reaction Ni(tmeda)Cl2(g) + 1/5 (CH3)3CNH2(g) → Ni(s) + 4/5 tmeda(g) + 7/10 C2H4(g) + 3/5 HCN(g) + 2 HCl(g), tmeda: tetramethylethylenediamine; ωB97M-V with measured sublimation enthalpies (remark: this method missed its lab check); ΔHr at 298 K: 2.75 eV